formula, space group, case, method, remark, result
"methylated a-SiO2 representing SiOCH, with surface densities of 2.8 nm⁻² for Si-CH3 and 1.4 nm⁻² for OH", -, "reaction O-H* + Ru(dmbd)(CO)3 → O-Ru(CO)3(dmbd·H)* (Ru(dmbd)(CO)3 = tricarbonyl(2,3-dimethylbutadiene)ruthenium) at a full inhibitor layer of bis(dimethylamino)dimethylsilane (bound by SiMe2(NMe2)2 + H* → SiC4H12N* + C2H7N; 0.7 per nm²), 1.45 nm² slab cell, gas phase at 10 Pa", transition-state theory on r2SCAN+rVV10, "not checked against measurements; one patch of a glass that a learned potential made; the product can fall back, so it assumes a further step that takes 1 s; the slab may have a lower form; with estimated vibrations", "log10(r_net / s⁻¹) per site at 150 °C, competing reactions neglected -38.6; log10(r_net / s⁻¹) per site at 250 °C, competing reactions neglected -34.2; log10(r_net / s⁻¹) per site at 350 °C, competing reactions neglected -31.1"
CH2NC adsorbed on Ir(111), -, -, r2SCAN+rVV10//rev-vdW-DF2, the same calculation in rev-vdW-DF2 missed its lab check, "ΔE_form with CH4, NH3 and H2 gases as the energy reference 3.05 eV"
clean (0001) surface of ruthenium, -, "reaction Hf(NEtMe)4 → Hf(NEtMe)3* + NEtMe* (Hf(NEtMe)4 = tetrakis(ethylmethylamido)hafnium) at a full inhibitor layer of bis(dimethylamino)dimethylsilane (bound by SiMe2(NMe2)2 → SiC6H17N2* + ½ H2; 1.9 per nm²), supercell area of 1.57 nm²", r2SCAN+rVV10, "an unconfirmed saddle; the inhibitors move aside, over an unknown barrier", Bader charge of the reacting Ru atom at the transition state 0.12 e; Bader charge of the reacting Hf atom at the transition state 2.34 e; Bader charge of the reacting N atom at the transition state -1.10 e
hydrolytic cleavage of the Si–Cl bond in SiCl(OH)2-Cl in liquid water, -, "3 additional explicit water molecules, pure water, associative mechanism", LC-ωPBE-D3(BJ)/SMD//B3LYP-D4, this method missed its lab check; a structure keeps a stray imaginary mode, "ΔG(TS2, Si–Cl cleavage + H transfer) vs. separated reactants at 25 °C 24.6 kJ/mol"
ZnInGaO4, R3m, "Pt on In's site, in the growth that favours it most, with chemical potentials relative to the elements of 0 eV for Pt and -2.76 eV for In", r2SCAN with HSE06 band edges + a polaron self-interaction correction, not checked against measurements, formation energy E_f of the defect with charge 0 for a Fermi level at the top of the valence band 0.96 eV
Si(110) surface covered with adsorbed hydrogen, -, "reaction Ge2H6(g) + H* → GeH3* + GeH4(g) (exchange with a surface group; the molecule's Ge atom gives one of its own H atoms to the leaving group, and takes the surface's) at a surface Si atom, surface supercell of 1.25 nm²", transition-state theory on ωB97M-V//r2SCAN+rVV10, not checked against measurements; a lower path may exist, "log10 r (r in s⁻¹ per free site), from the gas phase at 1 Torr and 400 °C -7.1; log10 r (r in s⁻¹ per free site), from the gas phase at 1 Torr and 600 °C -4.6; log10 r (r in s⁻¹ per free site), from the gas phase at 1 Torr and 800 °C -3.1; log10 r (r in s⁻¹ per free site), from the gas phase at 1 Torr and 1000 °C -1.9; log10 of the rate constant in s⁻¹ from the adsorbed state at 400 °C 1.2; log10 of the rate constant in s⁻¹ from the adsorbed state at 600 °C 4.0"
clean (111) surface of copper, -, "reaction Hf(OiPr)4 → C12H27HfO4* + H* (by C-H scission; Hf(OiPr)4 = tetraisopropoxohafnium) at a full inhibitor layer of acetylacetone (enol) (bound by Hacac → C5H7O2* + ½ H2; 2.7 per nm²), 1.48 nm² slab cell, gas phase at 10 Pa", transition-state theory on rev-vdW-DF2//r2SCAN+rVV10, "not checked against measurements; an unconfirmed saddle; the inhibitors move aside, over an unknown barrier; with estimated vibrations", log10(k/s⁻¹) from the adsorbed state at 250 °C 3.5
a-In–Ga–Zn–O with cation ratio In:Ga:Zn = 1:3:6, -, "O atom (bonded to 4 Zn at 1.88 to 2.00 Å), undefected host, quenched structure no. 4", HSE06 on r2SCAN geometries, such values missed their lab check; a learned potential made the glass, ¹⁷O quadrupolar coupling constant C_Q -2.34 MHz
OH-terminated amorphous HfO2 (6.7 OH nm⁻²), -, "reaction C3H7Cl2Si* + H* → C3H8 + Cl2Si* at a full inhibitor layer of trichloro(propyl)silane (bound by Si(nPr)Cl3 + H* → SiC3H7Cl2* + HCl; 2.5 per nm²), supercell area of 1.19 nm²", transition-state theory on optB88-vdW//r2SCAN+rVV10, r2SCAN+rVV10 missed its lab check on layers' densities and losses; a lower path may exist; one patch of a glass that a learned potential made; with estimated vibrations, decadic logarithm of the rate constant for the forward step in s⁻¹ at 250 °C -8.6
the gas-phase reaction ScBr3 → ScBr2 + Br, -, -, ωB97M-V//PBE0-D3(BJ), "not checked against measurements; unsure, as CCSD(T) disagrees", "ΔH_diss(298 K) of the bond 407.7 kJ/mol; ΔG (298 K, 1 bar) 367 kJ/mol; ΔG (500 K, 1 bar) 337 kJ/mol; ΔG (700 K, 1 bar) 307 kJ/mol"
β-Ga2O3, C2/m, "carbon interstitial, charge +2, C1 symmetry, local vibrational mode: the 2nd highest of 3, mainly a stretch of O-C", RPBE at r2SCAN's lattice, "its lab check passed, but had no case like this", harmonic vibrational wavenumber 1238 1/cm
"Si–O bond scission in aqueous Si(OSiH3)F2-OSiH3, a molecular model of SiO2, by H2O with the aid of H2SO4", -, "with 3 extra water molecules treated explicitly, 1 mol L⁻¹ preassembled etchant, via an associative pathway", PBE0-D3(BJ)/SMD//B3LYP-D4, this method missed its lab check, ΔG_PC relative to isolated reactants (T = 25 °C) 45.8 kJ/mol
alpha-GeTe, R3m, "bismuth-on-tellurium substitution, dopant-favourable growth limit, (Δμ_Bi, Δμ_Te) = (-0.68, -0.08) eV with respect to the elements", r2SCAN+rVV10 with HSE06 band edges, not checked against measurements, formation energy E_f of the defect with charge -1 for a Fermi level at the top of the valence band 1.61 eV; energy of defect formation with the Fermi level at the gap centre 1.25 eV
"Cu/Ru/Cu via interface, fcc Cu(111) on both sides, with 7 atomic planes of hcp Ru(0001)", -, "bottom/middle/top, surface cell ratio 13:12:13, ε_max = 1.8%, in-plane rotation of close-packed rows between adjacent crystals 16° (lower interface), 16° (upper interface), leads co-oriented", PBEsol + Landauer transport, the same calculation in r2SCAN missed its lab check on sharp joins of pure metals; an idealized interface, area-normalized resistance 1.86 fΩ m²; mean reflection coefficient for electrons 67.4 %; ballistic Landauer conductance per unit area 0.3621 ×10¹⁵ S/m²
gaseous MgO, -, name: magnesium monoxide, ωB97M-V//ωB97X-D3(BJ), spin-contaminated, Mg 3s weight in the hole orbital created by vertical ionization 74 %; O 2p weight in the hole orbital created by vertical ionization 12 %; proportion of the orbital vacated on vertical ionisation lying outside the occupied shells of the free atoms 12 %; RMS radius of the orbital vacated by vertical ionization 1.9 angstrom
gas-phase dissociation InCl2(NMe2) → InCl(NMe2) + Cl, -, -, r2SCAN-D4//ωB97X-D3(BJ), not checked against measurements, BDE(0 K) 3.59 eV
Co(acac)2 precursor on hydroxylated α-Al2O3(0001) (bridging OH density 15.3 per nm²), -, "molecular adsorbate, areal density 0.73 nm⁻²", rev-vdW-DF2//r2SCAN+rVV10, not checked against measurements, E_ad (negative values indicate attraction to the surface) -1.50 eV
Al(CH3)2Br* dissociation into Al(CH3)Br* and CH3* on Mo(321), -, -, optB88-vdW//rev-vdW-DF2, this method puts whole depositions too far uphill, reaction energy for separately adsorbed reactants and products -0.40 eV
clean (110)-oriented RuAl surface, -, "surface Ru atom (bonded to 6 Al and 4 Ru, and to O and N of the adsorbate; 0.1 Å above the adsorbate-free surface's top heavy atom) beside intact adsorbed Co(CO)3(NO), θ = 1.00 nm⁻²", PBEsol ΔSCF on r2SCAN+rVV10 geometries, "its lab check passed, but had no case like this; at best metastable, as a reacted form is lower", Ru 3d5/2 binding energy shift relative to the substrate peak 0.44 eV
the gas-phase ion-pair formation e⁻ + SiMe2(NMe2) → SiMe2⁺ + NMe2⁻ + e⁻, -, -, r2SCAN-D4//ωB97X-D3(BJ), not checked against measurements, thermochemical threshold at 0 K 10.06 eV
Si3H8* + Br* -> SiH3SiH2SiH2* + HBr* step on the Si-terminated Mo3Si(110) slab, -, -, RPBE//rev-vdW-DF2, not checked against measurements; an adsorbate has partly split, reaction energy for separately adsorbed reactants and products 0.82 eV
gas-phase dissociative ionization e⁻ + SiHMe2 → SiHMe + CH3⁺ + 2 e⁻, -, -, B2GP-PLYP-D3(BJ)//ωB97X-D3(BJ), not checked against measurements, thermochemical threshold at 0 K 12.52 eV
polar orthorhombic Hf0.5Zr0.5O2 (space group 29) with cation-site Dy at 18.8% and compensating O vacancies on 4.69% of the O sublattice, -, "fully relaxed, one Hf13Zr13Dy6O61 special quasirandom structure (SQS), single-domain, x_1 along the long axis and x_3 along P, with P referenced to fluorite", LDA, "not checked against measurements; the polar phase is strongly distorted; a more distorted form of the stress-free polar phase is lower; uncertain, as one strain is very soft", piezoelectric strain coefficient d31 11.7 pm/V; piezoelectric strain coefficient d32 -1.7 pm/V; piezoelectric strain coefficient d15 8.8 pm/V; piezoelectric strain coefficient d24 13.7 pm/V
O-vacancy defect near the interface of an amorphous ZrO2 film on amorphous SiO2, -, "2.0 Å into the amorphous ZrO2 from interface 1, total charge +1, reaction: H in the O vacancy → the vacancy + H on a nearby anion", HSE06 + transition-state theory with a kT/h prefactor, one path at one site in one model; the products have a lower arrangement; not checked against measurements, log10 of the ZPE-corrected reverse rate constant in s⁻¹ at 125 °C 9.6; log10 of the ZPE-corrected reverse rate constant in s⁻¹ at 400 °C 11.2
"solid Co(C15H27Si)(C6H10) (C15H27Si has SMILES Cc1c(C)c([Si](C)(C)C(C)(C)C)[c-](C)c1C, C6H10 has SMILES C=C(C)C(=C)C)", -, "molecular crystal, space group P-1, 2 formula units per primitive cell, hypothetical packing copied from the Rh analogue", rev-vdW-DF2, this method missed its lab check on differences between like compounds; this functional's sublimation energies depend on the pseudopotentials, static sublimation energy without vibrational contributions 125.4 kJ/mol; ΔH_sub(298 K) estimated as ΔE_static − 2RT 120.5 kJ/mol; rigid-molecule static sublimation energy (in-crystal molecular geometry) 128.0 kJ/mol; negative of the intramolecular strain energy in the crystal -2.6 kJ/mol
"removal of one neutral chlorine atom from a free, rearranged AuCl3⁺ ion to leave AuCl2⁺", -, -, ωB97M-V//ωB97X-D3(BJ), not checked against measurements; a ground state's spin is unsure, reaction energy for dissociation at 0 K 2.23 eV
O vacancy near the interface of amorphous Al2O3 on bixbyite In2O3(001), -, "1.2 Å into the amorphous Al2O3 from interface 1, total charge 0, reaction: the O vacancy + H2 → 2 H on its cations", RPBE + transition-state theory with a kT/h prefactor, one path at one site in one model; an end point may not be fully relaxed; not checked against measurements, log10 of the ZPE-corrected reverse rate constant in s⁻¹ at 125 °C 2.5; log10 of the ZPE-corrected reverse rate constant in s⁻¹ at 400 °C 7.0
homogeneous gas reaction in which HfCl4 and BH3 swap ligands to yield HfHCl3 and BH2Cl, -, -, r2SCAN-D4//ωB97X-D3(BJ), not checked against measurements, H(products) − H(reactants) at 298 K 101.7 kJ/mol